First-principles data

| Compound | Symmetry | Case | Theory | Remark | Result |
|---|---|---|---|---|---|
| a-Si3N4 with 4.3 NH2/nm² and 4.3 NH/nm² | - | reaction N-H* + MoO2Cl2 → N-MoO2Cl* + HCl at a full inhibitor layer of benzenethiol (bound by PhSH + NH2* → C6H5S* + NH3; 3.4 per nm²), less one molecule per cell,, simulation cell cross-section 1.16 nm² | HSE06-D3(BJ)//r2SCAN+rVV10 | not checked against measurements; its edge-sharing tetrahedra may be unusually reactive; one patch of a glass that a learned potential made; other bonds change too; the slab has a lower form | reaction energy (from the separated reactants to the adsorbed products) -0.89 eV; reaction energy (from the separated reactants to the separated products) -0.12 eV |
| In adsorbed on free-standing single-layer 2H-MoS2 | - | - | HSE06 | depends on the cell's size; not checked against measurements | formation energy when neutral (from solid In) 1.24 eV |
| SiHN(CH3)2* → SiN(CH3)2* + H* on Mo(321) | - | - | r2SCAN+rVV10//rev-vdW-DF2 | not checked against measurements | reaction energy (each species adsorbed separately) -0.65 eV |
| neutral Ge–S bond hydrolysis in GeH2(OH)–SGeH3 (GeS2 cluster model) in water | - | 3 additional explicit water molecules, pure water, associative mechanism | ωB97M-V/SMD//B3LYP-D4 | this method missed its lab check; rough, as its top isn't a saddle | Gibbs energy barrier at 25 °C (largest rise from the reactants or any minimum reached first) 95.1 kJ/mol; log10 of the Eyring rate per bond in s⁻¹ (25 °C, in pure water) -3.9 |
| lutetium rhodium germanide (LuRhGe) | Pnma | r2SCAN-relaxed structure, b < a < c | LAK + Boltzmann transport with a constant relaxation time | the same calculation in r2SCAN missed its lab check on Hall coefficients for a constant mean free path | ordinary weak-field Hall coefficient at 295 K (negative if electron-like) (field along a) 3.65 ×10⁻¹⁰ m³/C; ordinary weak-field Hall coefficient at 295 K (negative if electron-like) (field along b) 2.42 ×10⁻¹⁰ m³/C; ordinary weak-field Hall coefficient at 295 K (negative if electron-like) (field along c) -2.98 ×10⁻¹⁰ m³/C; ordinary weak-field Hall coefficient at 295 K (negative if electron-like) (averaged over directions) 1.03 ×10⁻¹⁰ m³/C |
| cobalt | Fm-3m | F–vacancy complex, FM, F coordinated by 9 Co, including the vacancy formation energy, relative to F2 gas | RPBE | not checked against measurements | solution energy (without zero-point energy) 0.78 eV; solution energy (with zero-point energy) 0.79 eV |
| H2S on θ = 0.25 ML O (fcc hollows, 2×2) on Ir(111) | - | molecular adsorbate, areal density 0.98 nm⁻² | r2SCAN+rVV10 | - | shortest bond from adsorbate S to surface Ir 2.33 Å; largest change in S-H bond length on adsorption 0.015 Å |
| WSe2 | P63/mmc | 2H polytype, in tension along [0001], other stresses relaxed | optB88-vdW | - | true tensile stress (at 12.5% tensile strain) 1.73 GPa; true tensile stress (at 15% tensile strain) 1.69 GPa |
| interstitial F in a non-crystalline In-Ga-Zn mixed oxide (In:Ga:Zn = 1:2:1 by moles of metal) | - | fluoride when the charge is -1, F bridging Zn, Zn and In at 2.05, 2.14 and 2.38 Å respectively, Fermi level at the CB minimum, μ_F taken from ½F2 | DD-PBE0 | a learned potential made the glass; not checked against measurements; one site in one model | formation energy (charge -1) -3.75 eV |
| amorphous Si2N2O | - | reaction Si-O + HCl → Si-Cl + H-O of one molecule with one Si-O bond, at one 1.63 Å bond picked for a low transition state, with the attacked Si bonded to 3 O and 1 N, and the leaving O to 2 Si at an angle of 122° to the bond | r2SCAN+rVV10 | this method missed its lab check on reaction energies; a learned potential made the glass; the attacked bond doesn't fully break | free energy of reaction (each gas at 1 bar, 25 °C) 0.60 eV; free energy of reaction (each gas at 1 bar, 400 °C) 1.19 eV; free energy of reaction (each gas at 1 bar, 900 °C) 1.96 eV |
| 8-formula-unit perovskite CaTiO3 cell containing 2 Al in place of Ti and 1 vacant O site | - | most stable arrangement identified, P1 cell fully relaxed at 0 GPa | HSE06 on r2SCAN+rVV10 geometries | not checked against measurements | calculated band gap 3.81 eV |
| CrB-type ZrAl | - | - | r2SCAN + Boltzmann transport | this method missed its lab check | electron mean free path at 295 K, as ρλ over the phonon-limited resistivity (along a) 4.04 nm; electron mean free path at 295 K, as ρλ over the phonon-limited resistivity (along b) 4.79 nm; electron mean free path at 295 K, as ρλ over the phonon-limited resistivity (along c) 5.26 nm; current-weighted electron mean free path at 295 K (along a) 4.78 nm; current-weighted electron mean free path at 295 K (along b) 4.85 nm; current-weighted electron mean free path at 295 K (along c) 5.55 nm |
| SiO2 on the (110) surface of Si0.75Ge0.25 constrained in plane to the silicon lattice | - | Ge atom (bonded to 4 Si at 2.38 to 2.40 Å; 8.5 Å into the Si0.75Ge0.25 from the interface) in a stack | HSE06 | one small model of the interface | intrinsic-atomic-orbital (IAO) charge of Ge (ground state) -0.09 e |
| 4H-SiC (P63mc) with B on 2.78% of the C sites (1.3×10²¹ cm⁻³) | - | periodic array of neutral dopants, site beside 4 Si (quasi-cubic), at the undoped r2SCAN lattice, site symmetry 3m, no spin-orbit coupling | TASK on r2SCAN geometries | not checked against measurements; another form is close in energy, and other methods may prefer it; its carriers are neither clearly free nor bound | shift of the conduction band edge on doping (aligned at the host's cores) 0.085 eV; spectral weight kept by the conduction band edge 99 %; share of the conduction band edge on B 1.0 %; spin splitting of the conduction band edge (minority minus majority) 0.008 eV |
| gaseous Ni(CO)2(OH2) | - | name: aquadicarbonylnickel | r2SCAN-D4//ωB97X-D3(BJ) | not checked against measurements; the double hybrid and the other functionals disagree | vertical ionization energy 7.87 eV; adiabatic ionization energy 7.44 eV; adiabatic electron affinity (the anion is in loosely held pieces) 0.53 eV; anion vertical detachment energy (the anion is in loosely held pieces) 1.38 eV |
| an isolated pair of neutral N and Br atoms | - | lowest electronic state found, head-on collision, by centre-of-mass energy | scalar-relativistic ωB97M-V | not checked against measurements | distance of closest approach (at 1 eV) 1.398 Å; distance of closest approach (at 3 eV) 1.334 Å; distance of closest approach (at 10 eV) 1.206 Å; distance of closest approach (at 30 eV) 1.041 Å; distance of closest approach (at 100 eV) 0.825 Å; distance of closest approach (at 300 eV) 0.604 Å |